CdO (100) on ZnO (101̄0); r²SCAN+rVV10 with HSE06 band edges; hole barrier from CdO into ZnO -0.0243 eV; electron barrier from ZnO into CdO -1.67 eV
Hf (0001) on cubic C (111), fit 3; r²SCAN+rVV10; shortest nearest-neighbour distance across the interface 2.21 Å
interface between Nb (110) and N-ended Ta₂N (1̄21̄1) (ε-Fe2N structure); r²SCAN+rVV10; interfacial cleavage energy 4.28 J/m2; work of adhesion (capped at twice the metal surface energy) 4.28 J/m2; Young–Dupré contact angle 43.3 °; interface distance d_int 1.25 Å
2D heterostructure PtSSe/WSeS; HSE06 with r²SCAN's spin-orbit shift; theoretical E_g(WSeS) 1.90 eV; theoretical E_g(PtSSe) 2.11 eV
interface between W (110) and Ta-ended Ta₂N (101̄1) (ε-Fe2N structure); r²SCAN+rVV10; interfacial cleavage energy 5.07 J/m2; work of adhesion (capped at twice the metal surface energy) 5.07 J/m2; Young–Dupré contact angle 72.8 °; interface distance d_int 1.92 Å
V₂B₃ in #63; DFT-r2SCAN; compression modulus 294 GPa
NaPaN₂ in #166; DFT-r2SCAN; D_calc 7.54 g/cm³; energy relative to the most stable decomposition products -135 meV/atom; cohesive energy per atom 5.67 eV per atom
amorphous HfSiO₄/Zr interface; r²SCAN with HSE06 band edges (remark: a learned potential made the glass; doubtful); E_F − E_v at the interface 4.78 eV
BiGaO₃ (010) on 4H SiC (112̄0); r²SCAN+rVV10 with HSE06 band edges; hole barrier from BiGaO₃ into SiC -1.10 eV; electron barrier from SiC into BiGaO₃ -1.30 eV
AlₓGa₁₋ₓN (x = 0.625)/InₓAl₁₋ₓN (x = 0.0625) heterojunction on Al₀.₆₂₅Ga₀.₃₇₅N(0001); HSE06 with spin–orbit coupling; electron barrier from Al₀.₆₂₅Ga₀.₃₇₅N into In₀.₀₆₂₅Al₀.₉₃₇₅N 0.200 eV; theoretical E_g(Al₀.₆₂₅Ga₀.₃₇₅N) 4.61 eV; theoretical E_g(In₀.₀₆₂₅Al₀.₉₃₇₅N) 4.94 eV
Pt (110) on Bi₂Sn₂O₇ (110); r²SCAN+rVV10; shortest nearest-neighbour distance across the interface 2.02 Å; interfacial dipole 0.669 eV
SrS (100) on InAs (110), fit 2; r²SCAN+rVV10 with HSE06 band edges; hole barrier from SrS into InAs -1.10 eV; electron barrier from InAs into SrS 2.03 eV
Fm-3m NaF(100) on P43212 ZnP2(001); r²SCAN+rVV10 with HSE06 band edges; hole barrier from NaF into ZnP₂ -4.45 eV; electron barrier from ZnP₂ into NaF 2.26 eV
2H-AlN; r²SCAN+rVV10; heat of formation -1.69 eV per atom [experimental value: formation enthalpy = -318 kJ/mol (298.15 K)]
Pt3Ni on amorphous HfSiO4; DFT-r2SCAN (remark: a learned potential made the glass); work function of the metal surface exposed by separating the interface 5.24 eV; work of separation W_sep without relaxation 0.977 J/m2
TiN (100) on monoclinic ZrO₂ (110); r²SCAN+rVV10; shortest nearest-neighbour distance across the interface 2.01 Å; interfacial dipole 0.218 eV
Fm-3m LiH(100) on P4mm BaTiO3(100); r²SCAN+rVV10; work of separation (WoS) 1.54 J/m2; shortest nearest-neighbour distance across the interface 1.95 Å; interfacial dipole -0.426 eV
Al (110) deposited on SrCN₂ (011̄2), fit 2; r²SCAN+rVV10 with HSE06 band edges (remark: this method failed a lab check: a barrier's change between two metals on one substrate); E_c − E_F at the interface 1.52 eV; E_F − E_v at the interface 2.89 eV
2D heterostructure WTe₂/HfS₂; r²SCAN+rVV10 (remark: unreliable, as it has next to no gap); interlayer binding energy 15.9 meV Å⁻²; vertical distance between the layers 3.60 Å; interfacial dipole -0.190 eV
VH₂ (111) deposited on SrS (100); r²SCAN+rVV10 with HSE06 band edges (remark: this method failed a lab check: a barrier's change between two metals on one substrate); E_c − E_F at the interface 1.59 eV; E_F − E_v at the interface 1.83 eV
Mo₂C (010) deposited on cubic ZnS (110); r²SCAN+rVV10 with HSE06 band edges (remark: this method failed a lab check: a barrier's change between two metals on one substrate); E_c − E_F at the interface 1.21 eV; E_F − E_v at the interface 2.19 eV
In₀.₆₂₅Ga₀.₃₇₅As₀.₉₃₇₅P₀.₀₆₂₅/InₓAl₁₋ₓAs (x = 0.5) heterojunction on InP(001); HSE06 with spin–orbit coupling; electron barrier from In₀.₆₂₅Ga₀.₃₇₅As₀.₉₃₇₅P₀.₀₆₂₅ into In₀.₅Al₀.₅As 0.566 eV; hole barrier from In₀.₆₂₅Ga₀.₃₇₅As₀.₉₃₇₅P₀.₀₆₂₅ into In₀.₅Al₀.₅As 0.268 eV; theoretical E_g(In₀.₆₂₅Ga₀.₃₇₅As₀.₉₃₇₅P₀.₀₆₂₅) 0.595 eV; theoretical E_g(In₀.₅Al₀.₅As) 1.43 eV
Cmcm TaB(001) on P4/nmm NaMgAs(001); r²SCAN+rVV10 with HSE06 band edges (remark: this method failed a lab check: a barrier's change between two metals on one substrate); E_c − E_F at the interface -0.178 eV; E_F − E_v at the interface 1.93 eV
RbI (100) on RbTmO₂ (101̄4), fit 2; r²SCAN+rVV10; work of separation (WoS) 0.257 J/m2; shortest nearest-neighbour distance across the interface 2.90 Å; interfacial dipole 0.495 eV
P-31m Ta2N(0001) on P63/m LaBr3(10-10); r²SCAN+rVV10 (remark: this method failed a lab check: work of separation); work of separation (WoS) 0.821 J/m2
trigonal GeO₂ (101̄1) on ScTaO₄ (010); r²SCAN+rVV10; work of separation (WoS) 0.918 J/m2; shortest nearest-neighbour distance across the interface 1.83 Å; interfacial dipole 0.940 eV
stack of two Mg₂Al₂Se₅ monolayers; r²SCAN+rVV10 (remark: this method failed a lab check: work of separation); reversible work of separation per unit interface area 0.240 J/m2
Ti₂AlC (0001) on cubic C (111); r²SCAN+rVV10; shortest nearest-neighbour distance across the interface 2.08 Å
CuRhO₂ (101̄4) on GaP (110); r²SCAN+rVV10 with HSE06 band edges; hole barrier from CuRhO₂ into GaP -0.536 eV; electron barrier from GaP into CuRhO₂ -0.457 eV
Im-3m Fe(100) on P63/m Si3N4(10-10); r²SCAN+rVV10; shortest nearest-neighbour distance across the interface 1.91 Å; interfacial dipole -2.18 eV
antimonene monolayer/Ta₂Se; r²SCAN+rVV10 with HSE06 band edges (remark: this method failed a lab check: a barrier's change between two contacts, against spectra); E_c − E_F at the interface 0.545 eV; E_F − E_v at the interface 0.924 eV
Sb₂Te (0001) on HgCdO₂ (010); r²SCAN+rVV10 (remark: this method failed a lab check: work of separation); work of separation (WoS) 0.467 J/m2